DFT results

When SnCl4 on O-precovered Ir(111) (quarter monolayer, fcc hollows, 2×2 periodicity) (molecular adsorption, coverage 0.98 nm⁻²) is calculated with vdW-DF2 (remark: not checked against measurements; at best metastable, as a reacted form is lower in r2SCAN+rVV10), the adsorption energy E_ads (negative = exothermic) is -1.66 eV. We ran r2SCAN+rVV10 on benzotriazole adsorbed on Si(111), with one H on each top Si atom (coverage 0.87 per nm², intact) (remark: not checked against measurements) and found that its adsorption energy E_ads (negative = exothermic) is -0.41 eV. We ran optB88-vdW//rev-vdW-DF2 on atomic Cl adsorbed on Al-terminated θ-CuAl2(001) precovered with 8.2 Cl per nm² (slab area 1.46 × 10⁻¹⁴ cm² per cell) (remark: the same calculation in rev-vdW-DF2 missed its lab check on clean surfaces; the surface itself rearranges) and found that its E_ads (negative if bound) is -3.45 eV and its change in adsorption energy relative to the clean surface (positive = weaker binding) is 0.48 eV. When RuCp2 adsorbed on α-cristobalite SiO2(101) with 2.4 OSiMe3 and 2.4 OH per nm² (molecular adsorption, coverage 0.61 nm⁻²) is calculated with CCSD(T)-corrected RPA+rSE//r2SCAN+rVV10 (remark: not checked against measurements; one of several forms of this termination), the adsorption energy E_ads (negative = exothermic) is -0.47 eV. When Hf(NEtMe)4 adsorbed on Mo(110), with half a layer of O in threefold hollows (2×1) (molecular adsorption, coverage 0.55 nm⁻²) is calculated with r2SCAN+rVV10 (remark: not checked against measurements; at best metastable, as a reacted form is lower in r2SCAN+rVV10), the adsorption energy E_ads (negative = exothermic) is -2.36 eV. We ran RPBE-D3//r2SCAN+rVV10 on GaMe3 adsorbed on fluorinated rutile SnO2(110), with 4.7 terminal F and 4.7 bridging F per nm² (molecular adsorption, coverage 0.78 nm⁻²) (remark: not checked against measurements; partly dissociated, with a bond stretched by over 18%; the gap nearly closes, so it's sensitive to the cell and method; depends on the slab's thickness; at best metastable, as a reacted form is lower in r2SCAN+rVV10) and found that its adsorption energy E_ads (negative = exothermic) is -1.08 eV. When AlMe2Cl adsorbed on amorphous Si3N4 with 4.3 F and 4.3 NH per nm² (molecular adsorption, coverage 0.86 nm⁻²) is calculated with RPA+rSE@PBEsol//r2SCAN+rVV10 (remark: not checked against measurements; one small patch, and a learned potential made the glass; counts from the monomer, though the vapour can be largely dimers; the surface is metastable, as it has a lower form), the adsorption energy E_ads (negative = exothermic) is -1.25 eV. When SiMe3Cl adsorbed on bare monoclinic HfO2(-111) (molecular adsorption, coverage 0.76 nm⁻²) is calculated with RPA@PBEsol//r2SCAN+rVV10 (remark: not checked against measurements; at best metastable, as a reacted form is lower in r2SCAN+rVV10), the adsorption energy E_ads (negative = exothermic) is -0.65 eV. When SiMe3(OH) adsorbed on bare α-Al2O3(0001) (molecular adsorption, coverage 0.73 nm⁻²) is calculated with r2SCAN+rVV10 (remark: not checked against measurements; at best metastable, as a reacted form is lower in r2SCAN+rVV10), the adsorption energy E_ads (negative = exothermic) is -1.89 eV. We ran optB88-vdW//rev-vdW-DF2 on SiI3OC(CH3)(CHC(CH3)(O)) on the Si-terminated CoSi2(111) surface (remark: the same calculation in rev-vdW-DF2 missed its lab check; a lower, chelated state may have been missed) and found that its E_ads (negative if bound) is -1.48 eV and its formation energy w.r.t. CH4(g), H2O(g), SiH4(g), HI(g) and H2(g) is 1.22 eV. When Ir(acac)(CO)2 adsorbed on Al/Ir-terminated IrAl(110) (acac: acetylacetonate) is calculated with r2SCAN+rVV10//rev-vdW-DF2 (remark: the same calculation in rev-vdW-DF2 missed its lab check), the E_ads (negative if bound) is -3.15 eV and the energy of formation from Ir(s), CH4(g), H2O(g) and H2(g) is 7.86 eV. When NF3 adsorbed on bare bixbyite In2O3(111) (coverage 0.56 per nm², intact) is calculated with HSE06-D3//r2SCAN+rVV10 (remark: not checked against measurements; at best metastable, as a reacted form is lower in r2SCAN+rVV10), the adsorption energy E_ads (negative = exothermic) is -0.29 eV. We ran r2SCAN+rVV10//rev-vdW-DF2 on N2/TaSi2(10-12) (Si-terminated) (remark: the same calculation in rev-vdW-DF2 missed its lab check) and found that its E_ads (negative if bound) is -0.41 eV and its formation energy w.r.t. NH3(g) + H2(g) is 1.58 eV. We ran rev-vdW-DF2 on Al(CH3)ClI/Al3Ti(110) (Al-terminated) (remark: this method missed its lab check; some starts fell apart, so it may be short-lived) and found that its E_ads (negative if bound) is -1.89 eV and its ΔE_form, energy zero set by solid Al and CH4, HCl, HI and H2 gases is -3.30 eV. We ran r2SCAN+rVV10 on (3-aminopropyl)triethoxysilane adsorbed on hydroxylated anatase TiO2(001), with 4.7 terminal OH per nm² (molecular adsorption, coverage 0.78 nm⁻²) (remark: not checked against measurements; the real surface's reconstruction is left out) and found that its adsorption energy E_ads (negative = exothermic) is -1.88 eV. We ran r2SCAN+rVV10 on SiMe2(NMe2)2 adsorbed on Si0.5Ge0.5(100), with OH on each dimer's Si and H on its Ge, on alternate sides of the row (coverage 0.82 per nm², intact) (remark: not checked against measurements; one random arrangement of the alloy) and found that its adsorption energy E_ads (negative = exothermic) is -0.90 eV.